Compound, Space group, Case, Method, Remark, Result
Sn(NMe2)4 adsorbed on bare Ru(0001), -, "coverage 0.99 per nm², reacted: split into SnC6H18N3 (on Ru) and C2H6N (on Ru), 1 Sn-N bond opened", vdW-DF2, the same calculation in r2SCAN+rVV10 missed its lab check; other products may be lower, reactive adsorption energy from the gas (negative if exothermic) -3.54 eV
β-Si3N4(0001) terminated with 6.0 NH2 and 6.0 NH groups per nm², -, "reaction N-Hf(NEtMe)3* + N2H4 → N-Hf(NEtMe)2(NHNH2)* + HNEtMe (co-reactant's ligand exchange; following N-H* + Hf(NEtMe)4 → N-Hf(NEtMe)3* + HNEtMe; the grafted Hf is bonded to one NH and one NH2 of the surface), 1.50 nm² cell", RPBE//r²SCAN+rVV10, not checked against measurements, "adsorption energy of the reactant before it reacts (negative values mean binding) -0.35 eV; E_rxn (separated products vs. separated reactants) -0.62 eV; E_rxn at the most stable site found (separated products vs. separated reactants) -0.59 eV; reaction energy to the adsorbed product state, referenced to the separated reactants, before desorption 0.50 eV; desorption energy E_des (gaseous product) -1.12 eV"
GaN (gallium nitride), -, "Mn_{Ga} defect, charge +2, spin 1, about C3v symmetry, nucleus: Mn with 4 N at 1.81 Å, part of the defect and with the most spin", HSE06, "transition-metal guests' couplings missed their lab check; the orbital term is left out, and may be large", manganese-55 hyperfine tensor eigenvalue closest to zero -65.8 MHz; manganese-55 hyperfine tensor eigenvalue with the second-largest absolute value -73.1 MHz; A(⁵⁵Mn) principal value of largest magnitude -73.1 MHz; core contribution to the isotropic hyperfine coupling A_iso(⁵⁵Mn) -279 MHz
intermetallic Cu3Al, "Pmmn, orthorhombic", "V_{Cu} defect, the 4e Cu site, with the a axis shorter than b", r²SCAN + defect scattering theory, not checked against measurements, "orientationally averaged specific residual resistivity (dilute limit) 3.32 μΩ cm per at.%; dilute-limit defect resistivity per at.% for current along a 2.57 μΩ cm per at.%; dρ_0,b/dc (c → 0) 3.62 μΩ cm per at.%; specific residual resistivity along the c axis (dilute limit) 3.76 μΩ cm per at.%"
gaseous Zr(SH)3, -, name: tris(sulfanyl)zirconium, ωB97M-V//ωB97X-D3(BJ), -, Zr 4d AO contribution to the ionized MO (vertical ionization) 72 %; Zr 5s AO contribution to the ionized MO (vertical ionization) 21 %; root-mean-square (RMS) radius of the orbital from which the electron is removed in vertical ionization 1.6 Å
quartz (silica), "P3221, trigonal", "(N_{O}–As_{Si}) defect complex, charge 0, atom: O with 1 Si at 1.64 Å and 1 As at 1.72 Å, 1.7 Å from the defect", r2SCAN, -, O Bader charge q (ground state) -1.37 e; change in O Bader charge relative to the perfect crystal 0.25 e
the aqueous cleavage of the Ge-H bond of GeH(GeH3)(OH)-H (a cluster model of germanium) by HF2⁻, -, "3 further explicit waters, etchant at 1 mol/L, direct path with no adduct", LC-ωPBE-D3(BJ)/SMD//B3LYP-D4, this method missed its lab check; ωB97M-V's barriers for Ge and SiGe are far above those from measured etch rates, activation free energy at 25 °C (largest rise from the reactants or any earlier minimum) 126.3 kJ mol⁻¹; log10 of the per-bond transition state theory rate in s⁻¹ at 25 °C in 1 M etchant -9.3
amorphous phase of InGaZnO4 (270 K/ps quench), -, "O atom (bonded to 2 In and 2 Zn; 2.85 Å from the defect) at an O vacancy (charge +2; the missing O was bonded to 1 In, 1 Ga and 2 Zn; nearest metals In at 2.2 Å, Ga at 2.4 Å, Zn at 2.4 Å, Zn at 2.5 Å and In at 3.6 Å)", r2SCAN, "not checked against measurements; a learned potential made the glass; without the cell's charged background, about 0.2 eV higher per unit of positive charge; with the core hole its sign may differ", initial-state O 1s core-level shift (CLS) from the mean O binding energy in the defect-free film 0.20 eV; initial-state O 1s core-level shift (CLS) from the same atom's binding energy in the pristine structure 0.58 eV
Al3Sc, Pm-3m, "Si on Al's site at the antiphase boundary on (111), with a shift of 1/2[1-10]", RPBE on rescaled r²SCAN geometries (VASP), not checked against measurements, "ΔE_seg (site adjacent to the fault plane, nearest position, negative = segregation favored) -0.127 eV"
"otherwise H-covered Si(001)-2×1, with one Ge atom just under the site", -, "reaction SiHCl3(g) → SiHCl2* + Cl* (dissociative adsorption) at the two atoms of one dimer (bare Si and bare Si), 2.36 nm² cell", RPBE//r²SCAN+rVV10, not checked against measurements, "adsorption energy of the reactant before it reacts (negative values mean binding) 0.17 eV; energy of reaction, from isolated reactants to product -1.51 eV"
amorphous Al2O3 with 7.2 OH/nm², -, "reaction Mo(CO)6 → Mo(CO)5* + CO at a full inhibitor layer of 2,2,6,6-tetramethyl-3,5-heptanedione (enol) (bound by Hthd + OH* → C11H19O2* + H2O; 1.8 per nm²), less one molecule per cell,, 1.11 nm² cell, gas at 10 Pa", transition-state theory on r²SCAN+rVV10, not checked against measurements; one patch of a glass that a learned potential made; the slab has a lower form; with estimated vibrations, "log10 of net reaction events per site per second at 150 °C, disregarding competing reactions -6.3; log10 of net reaction events per site per second at 250 °C, disregarding competing reactions -5.2; log10 of net reaction events per site per second at 350 °C, disregarding competing reactions -4.5"
single gas-phase pair of neutral Ne and Mn atoms, -, "lowest electronic state found, relative to the separate atoms", scalar-relativistic MP2, not checked against measurements, interaction potential at an internuclear distance of 1.5 Å 5.624 eV; interaction potential at an internuclear distance of 1.6 Å 3.816 eV; interaction potential at an internuclear distance of 1.8 Å 1.929 eV; interaction potential at an internuclear distance of 2 Å 1.089 eV; interaction potential at an internuclear distance of 2.2 Å 0.658 eV; interaction potential at an internuclear distance of 2.4 Å 0.408 eV
"(In, Sb) co-doped anatase TiO2 (2 In_Ti + 2 Sb_Ti in 8 f.u.)", -, "lowest arrangement found, stress-free, space group P2221", r²SCAN+rVV10, not checked against measurements, effective number of neighbours coordinating titanium 5.8; Δr_max(Ti) from the ideal site 0.05 Å; average distance from Sb to its bonded neighbors 1.983 Å; minimum first-shell bond length R_min of Sb 1.978 Å; effective number of neighbours coordinating antimony 6; Δr_max(Sb) from the ideal site 0.01 Å
isolated slab with 6 metal-atom layers built from bulk P42/nmc HfO2 in the (001) orientation, -, "indexed on a 3.6 × 3.6 × 5.2 Å cell, with 1 × (O added as a peroxide) on each face per 25 Å² cell", r²SCAN+rVV10, not checked against measurements, E(parent bulk) − E(monoclinic P21/c bulk) 127.8 meV per cation
gas-phase reaction Hf(OtBu)4 + H2S → Hf(OtBu)3(SH) + tBuOH, -, -, transition-state theory on r²SCAN-D4//PBE0-D3(BJ), not checked against measurements; the saddle lies below the separated products; the barrier from the reactants' complex may be much higher, log10 of the pseudo-first-order rate constant in s⁻¹ at 100 Pa of co-reactant and 200 °C 0.1; log10 of the pseudo-first-order rate constant in s⁻¹ at 100 Pa of co-reactant and 300 °C 0.1; log10 of the pseudo-first-order rate constant in s⁻¹ at 100 Pa of co-reactant and 400 °C 0.1
rock salt Al0.75Sc0.25N with Zn on 6.25% of the cation sites and compensating vacancies on 2.08% of the N sites, -, "stress-free, one quasi-random Al33Sc12Zn3N47 cell", PBEsol, the same calculation in r2SCAN+rVV10 missed its lab check, total energy relative to the wurtzite structure 73.5 meV per formula unit
organosilicate glass (SiCOH) with one methyl group to each Si (modelled as Si22C22O33H66), -, "reaction Si-O + HF → Si-F + H-O of one molecule with one Si-O bond, at one 1.62 Å bond picked as typical, with the attacked Si bonded to 3 O and 1 C, and the leaving O to 2 Si at an angle of 150° to the bond, at the transition state", r²SCAN+rVV10, the glass is a bond-switching model, imaginary frequency ν‡ with the rest of the glass network frozen 190 cm⁻¹; interatomic distance from the attacked Si center to the leaving-group O 1.80 Å; internuclear distance r between the attacked silicon and the fluorine of the attacking molecule 1.95 Å; r(F_mol···H_transferred) 1.38 Å; d(O_leaving–H_transferred) 1.06 Å
Cu(111) (clean surface), -, "reaction Hf(NMe2)4 → C8H23HfN4* + H* (by C-H scission; Hf(NMe2)4 = tetrakis(dimethylamido)hafnium) at a full inhibitor layer of methanethiol (bound by MeSH → CH3S* + ½ H2; 6.1 per nm²), less one molecule per cell,, 1.48 nm² cell", optB88-vdW//r²SCAN+rVV10, "not checked against measurements; the inhibitors move aside, over an unknown barrier", transition-state energy referenced to the reactants at infinite separation 0.02 eV; surface reaction barrier starting from the adsorbed state 0.66 eV
single gas-phase pair of neutral Co and In atoms, -, "lowest electronic state found, relative to the separate atoms", scalar-relativistic MP2, "not checked against measurements; less sure, as one determinant describes the pair poorly; far from CCSD(T), as second order isn't enough", interaction potential at an internuclear distance of 1.8 Å -0.068 eV
gas-phase reaction BH3 → BH + H2, -, -, PBE0-D3(BJ)//ωB97M-V, not checked against measurements; the saddle lies below the separated products, Δ‡H at 298 K (one step) 360.3 kJ mol⁻¹
amorphous In-Ga-Zn oxide (In:Ga:Zn = 1:4:1), -, "H atom (of a hydroxyl; nearest O at 0.969 and 2.13 Å; its O has Ga at 1.86 Å (which has 4 O), Zn at 2.02 Å (5 O)) at interstitial H (charge +1; as a hydroxyl; nearest metals Ga at 2.3 Å, Zn at 2.5 Å, Ga at 2.5 Å, Ga at 2.5 Å and Zn at 2.8 Å)", r2SCAN, "such values missed their lab check, which had only other elements; a learned potential made the glass", quadrupolar coupling C_Q(²H) 0.286 MHz; η_Q 0.06
gaseous BH(OMe)⁺, -, "singlet, cation of: hydrido(methoxo)boron", ωB97X-D3(BJ), -, distance from central B to ligand H 1.173 Å; distance between the boron and oxygen atoms 1.212 Å; H-B-O bond angle 180 °
"Si(100)-(2×1) with two Cl atoms per dimer, one at each end", -, "O atom (in CH2O2; bonded to C, and to Si of the surface) of reacted HCOOH (inserted into a surface Si-Si bond), coverage 0.85 per nm²", HSE06 ΔSCF on r²SCAN+rVV10 geometries, other products may be lower, O 1s XPS binding energy referred to the vacuum level of the surface before adsorption and calibrated to a single measured peak 537.34 eV
NiSi (nickel monosilicide), "Pnma, orthorhombic", Al_{Si} defect, r2SCAN, -, "Bader charge on Al 1.99 e; Al site moment, m(Al) 0.0 μ_B; relaxation volume 1.6 Å3; minimum Al-Ni distance 2.37 Å; minimum Al-Si distance 2.67 Å"
N migration at Ir(111) (toward the bulk), -, "the most weakly bound atom of an adsorbed layer of 10.3 N atoms/nm² (6 per cell), with the others left on the surface, from its most stable site on the surface to that up to 2.15 Å deep", BEEF-vdW on rescaled rev-vdW-DF2 geometries, "not checked against measurements; metastable, as a structure with two adatoms bonded lies lower", "energy barrier for the entire pathway, neglecting zero-point vibrational energy 2.55 eV"
a-InGaZnO (In:Ga:Zn = 1:3:2), -, "O atom (bonded to 3 In and 1 Zn; 3.20 Å from the defect) at an O vacancy (charge 0; the missing O was bonded to 1 In and 2 Ga; nearest metals Ga at 1.5 Å, Ga at 1.6 Å, In at 2.7 Å, Zn at 3.3 Å and In at 3.5 Å)", LAK on r²SCAN geometries, such values missed their lab check; a learned potential made the glass, electric quadrupole coupling constant C_Q of the O-17 nucleus -2.64 MHz
amorphous indium-gallium oxide (1:1 In:Ga), -, "O atom (bonded to 2 In and 1 Ga; 3.23 Å from the defect) at interstitial H (charge +1; as a hydroxyl; nearest metals In at 2.6 Å, In at 2.7 Å, In at 2.7 Å, In at 3.0 Å and Ga at 3.0 Å)", HSE06 on r²SCAN geometries, such values missed their lab check; a learned potential made the glass; includes a lasting rearrangement of the glass, electric quadrupole coupling constant C_Q of the O-17 nucleus 5.83 MHz
reaction MoO2(OH)2(g) + e⁻ → MoO(OH)2(g) + O⁻(g), -, -, PBE0-D3(BJ)//ωB97X-D3(BJ), not checked against measurements; a ground state's spin is unsure, thermochemical onset at 0 K 5.00 eV
Se-site Te in free-standing 1T-PtSe2 single layer, -, -, rev-vdW-DF2, "a lower bound, as the guest's own compounds aren't counted; not checked against measurements", "E_f(q = 0), Pt-rich, μ_Te = μ(solid Te) -0.28 eV; E_f(q = 0), Se-rich, μ_Te = μ(solid Te) 0.16 eV"
clean (10-10)-oriented AlN surface, -, "surface N atom (bonded to 3 Al, and to Hf of the adsorbate; level with the adsorbate-free surface's top heavy atom; one of 2 alike) beside intact adsorbed HfCl4, coverage 1.08 per nm²", r²SCAN on r²SCAN+rVV10 geometries, -, "ground-state q_Bader(N) -2.13 e; Bader atomic charge q(N) in the core-hole final state, hole charge counted -1.64 e"
NiSi2, Fm-3m, "free-standing 0.47 nm diameter [110] nanowire, 5 atoms per repeat, as Ni2Si3", RPBE on rescaled r²SCAN geometries, "its moments gain little, and may vanish with more k-points", highest atom-resolved magnetic moment 0.16 μ_B; minimum atomic magnetic moment m_min (negative when opposite to the largest moment) 0.01 μ_B; signed sum of atomic magnetic moments in the 5-atom cell 0.30 μ_B
an adlayer of N(CH3)3 on Al-terminated Al3Ti(110), -, 1.4 nm² cell, optB88-vdW//rev-vdW-DF2, not checked against measurements, integral adsorption energy per adsorbate at 0.7 nm⁻² (negative if bound) -1.10 eV; integral adsorption energy per adsorbate at 1.4 nm⁻² (negative if bound) -1.06 eV; integral adsorption energy per adsorbate at 2.1 nm⁻² (negative if bound) -1.01 eV